{"formula": "wurtzite aluminum nitride", "sg": "P6_3mc, #186", "case": "complex formed by a Ca dopant on an Al site and a Ti dopant on an Al site, charge +1, spin 1/2, about C1 symmetry, nucleus: Al with 4 N at 1.85 to 1.90 Å, 1.9 Å from the atom with the most spin, the lower in isotropic coupling's size of 2 such", "xc": "PBEsol on HSE06 geometries", "remark": "the isotropic part lacks core polarization", "isotropic ²⁷Al HFCC [MHz]": -18.7, "b(²⁷Al) = (A∥ − A_iso)/2 [MHz]": 0.46}
{"formula": "a free-standing (001) film of 6 cation layers cut from tetragonal (P42/nmc) HfO2", "case": "indexed on a 3.6 × 3.6 × 5.2 Å cell, with 2 × (O replaced by NH) on each face per 25 Å² cell", "xc": "HSE06 on r2SCAN+rVV10 geometries", "remark": "not checked against measurements; the bare film is only metastable; it may have no barrier to the lower form; only metastable", "E(products) − E(reactants) per O replaced by NH when the bare slab reacts with NH3 and liberates H2O [eV]": 1.060}
{"formula": "GaAs(100)-(2×2), ending in As dimers with one H each", "case": "etch step *Ga + *AsH + HF(g) + H2O(g) → *Ga-F + *AsH-H + H2O(g) (HF splitting its H-F bond over Ga and AsH, with H2O as the proton's relay), 1.28 nm² cell", "xc": "ωB97M-V//r2SCAN+rVV10", "remark": "not checked against measurements", "co-adsorption energy of both molecules before reaction (negative if bound) [eV]": -0.87, "reaction energy from the separated reactants to the separated products [eV]": -0.23, "reaction energy before product desorption, relative to the separated reactants [eV]": -0.40, "energy change on desorption of the gaseous product [eV]": 0.17}
{"formula": "3C-SiC", "sg": "F-43m", "case": "P on Si's site next to a vacancy of Si, in its lowest form at each charge", "xc": "DD-r2SCAN", "remark": "the spin is unsure; not checked against measurements", "lowest eigenvalue of the elastic dipole tensor in charge state 0 (positive for lattice expansion) [eV]": -1.4, "second-largest principal component of the elastic dipole tensor for charge state 0 (positive if the defect expands the lattice) [eV]": -0.6, "largest eigenvalue of the defect force-dipole tensor at charge 0 (positive when the defect expands the lattice) [eV]": 1.4}
{"formula": "YAG (YAG)", "case": "Mg dopant on an Y site", "xc": "DD-RSH-CAM", "Mg dopant offset from the lattice site at q = +1 [Å]": 0.65}
{"formula": "reaction HfCp2NCl* → HfCp2N* + Cl* on Hf/N-terminated HfN(100)", "xc": "harmonic transition-state theory on optB88-vdW//rev-vdW-DF2", "remark": "the same calculation in rev-vdW-DF2 missed its lab check on barriers", "log10 of the forward rate constant in s⁻¹ at 200 °C": 3.4, "log10 of the forward rate constant in s⁻¹ at 300 °C": 5.0, "log10 of the forward rate constant in s⁻¹ at 400 °C": 6.1}
{"formula": "m-zirconia", "case": "Si dopant on a Zr site, neutral charge state, relaxed off-site Si, defect density 1e20 cm^-3, relaxation time approximation at 300 K", "xc": "PBEsol (partly with r2SCAN force constants) + T-matrix and Boltzmann transport", "remark": "the same calculation in r2SCAN missed its lab check; the host's anharmonic force constants fit less well than usual", "ν at 50% cumulative κL [THz]": 2.6, "phonon mean free path at 50% cumulative thermal conductivity [nm]": 21}
{"formula": "gas-phase dissociation SeMe(NEt2)⁺ → Se(NEt2)⁺ + CH3", "xc": "ωB97M-V//ωB97X-D3(BJ)", "remark": "not checked against measurements; the ion is at best metastable", "0 K dissociation energy [eV]": 2.57}